Computed values

interstitial O in non-crystalline Ga-Zn oxide of metal ratio Ga:Zn = 1:5, site where the 0 charge state forms a peroxide anion, one O coordinated to three Zn at 2.02, 2.03 and 2.10 Å, the other to two Zn at 1.96 and 2.16 Å by r²SCAN (remark: a learned potential made the glass; not checked against measurements, and a related check on crystals missed; a single hole may be bound too weakly; one site in one model; includes a lasting rearrangement of the glass) → (0/1-) defect level below the bottom of the conduction band 1.02 eV, (0/1-) defect level above the top of the valence band 0.26 eV
MoP (molybdenum phosphide) (space group P6̄m2), cleavage along the (112̄0) plane, WC-type phase, cut through a 1.62 Å interlayer gap, Mo and P atoms in the outermost plane of each half by RPBE on rescaled r2SCAN geometries (remark: not checked against measurements; may be of another magnetic state) → unrelaxed cleavage energy (total for both faces) 4.90 J m-2, σ_max of the rigid traction–separation curve (estimated at the r²SCAN peak position) 36.7 GPa
gaseous TiClI, name: chloroiodotitanium by binary-encounter-Bethe (BEB) theory on G0W0 levels//ωB97X-D3(BJ) (remark: not checked against measurements) → maximum total electron-impact ionization cross section 13.0 Å², electron energy at the peak of the ionisation cross section 60 eV
an extra Mo atom in amorphous WO3, charge +6, Fermi level at mid-gap, mean over cells' lowest sites by HSE06 on r2SCAN geometries (remark: not checked against measurements; a learned potential made the glass; the glass settled further in some cells) → E_sol vs. isolated Mo atom -14.75 eV
reaction Ru(C2H5)Cp(CO)2* → RuCp(CO)2* + C2H5* on Ru(10-15) precovered with 8.9 O per nm², slab cell with a surface area of 1.69 nm² by optB88-vdW//rev-vdW-DF2 (remark: the same calculation in rev-vdW-DF2 missed its lab check on clean surfaces' barriers; the layer rearranges into a higher form than its reference, and a lower one may exist; the layer has a lower arrangement that the search missed; the program warned about an electronic state; the search may have missed a lower arrangement of the layer) → E_TS − E_IS, with the adsorbed reactant as initial state 1.15 eV
zincblende boron nitride, Bᵢ, N↑ − N↓ equivalent to 1 μB at q = +2 and 0 μB at q = +1 by r²SCAN (remark: one charge is never the lowest (negative U); one vibration describes it poorly; such values missed their lab check) → Huang–Rhys factor for lattice relaxation after the charge-state change +1 → +2, evaluated in charge state +2 12, accepting-mode phonon energy ħΩ for charge state +2, along the +2/+1 configuration coordinate 87 meV, Huang–Rhys factor for lattice relaxation after the charge-state change +2 → +1, evaluated in charge state +1 28, accepting-mode phonon energy ħΩ for charge state +1, along the +2/+1 configuration coordinate 91 meV
monoclinic gallium(III) oxide, Hf_Ga–Oᵢ center, charge 0, spin 1/2, on the Ga site with 6 O at a mean 2.00 Å, about C1 symmetry, nucleus: O with 3 Ga at 1.84 to 1.94 Å, 2.2 Å from the atom with the most spin by HSE (remark: this charge is never the stable one) → integrated p spin density inside the atomic PAW sphere 0.111 electrons
gas-phase protolysis Mo(CH2CHCH2)Cp(CO)2 + H2O2 → Mo(OOH)Cp(CO)2 + CH3CHCH2 by r2SCAN-D4//ωB97X-D3(BJ) (remark: the same calculation in ωB97M-V missed its lab check on activation energies; part of the path wasn't followed, so the barrier may be higher) → activation enthalpy at 298 K relative to the separated reactants on the singlet surface 59.2 kJ/mol
Ir (iridium) (space group Fm3̄m), brittle cleavage along a (111) sheet of Ni solutes occupying Ir lattice sites, nickel sheet concentration 3.91/nm², equivalent to 1 in every 4 primitive planar cells, neutral supercell, split at an interlayer distance of 2.22 Å by r²SCAN (remark: this method missed its lab check; r2SCAN probably overstates the clean faces' magnetism) → E_seg per Ni atom (bulk → relaxed cleavage surface, negative values weaken cohesion) 0.04 eV, relaxed (W_sep − W_sep,pure)/W_sep,pure 0.5 %
monoclinic zirconium dioxide (space group P2₁/c), Ge_Zr–N_O center, charge 0, spin 1/2, on the O site with 3 Zr at a mean 2.09 Å, about C1 symmetry, nucleus: O with 1 Ge at 1.86 Å and 2 Zr at 2.07 to 2.18 Å, 2.73 Å from the atom with the most spin by r2SCAN on HSE06 geometries (remark: this charge is never the stable one; in a test radical the isotropic part was over 25% off the all-electron value) → isotropic ¹⁷O hyperfine constant A_iso -6.49 MHz, ¹⁷O anisotropic hfi parameter (A∥ − a)/2 -3.54 MHz
bond-breaking step NH₃* → NH₂* + hydrogen adatom on molybdenum (321) with a preadsorbed (CH₃)₃CN density of 3.0 nm⁻², slab cell with a surface area of 1.67 nm² by optB88-vdW//rev-vdW-DF2 (remark: not checked against measurements; the layer rearranges into a lower form than its reference; the layer has a lower arrangement that the search missed; the search may have missed a lower arrangement of the layer) → reaction energy relative to isolated adsorbed species, without coadsorbate interactions -1.36 eV
otherwise H-saturated Ge(001)(2×1), reaction GeCl4(g) → GeCl3* + Cl* (dissociative adsorption; GeCl3 goes to the Sn atom and Cl to the Ge atom) at neighbouring atoms of two dimers in one row (bare Ge and bare Sn), in-plane supercell area 2.56 nm² by transition-state theory on HSE06-D3(BJ)//r2SCAN+rVV10 (remark: r2SCAN+rVV10 missed its lab check on barriers; a lower path may exist) → log10 r (r in s⁻¹ per free site), from the gas phase at 1 Torr and 300 °C 3.2, log10 r (r in s⁻¹ per free site), from the gas phase at 1 Torr and 400 °C 3.0, log10 r (r in s⁻¹ per free site), from the gas phase at 1 Torr and 500 °C 2.9, base-10 logarithm of the rate constant (s⁻¹) at 300 °C, with the adsorbed state as the initial state 9.0, base-10 logarithm of the rate constant (s⁻¹) at 400 °C, with the adsorbed state as the initial state 9.5, base-10 logarithm of the rate constant (s⁻¹) at 500 °C, with the adsorbed state as the initial state 9.9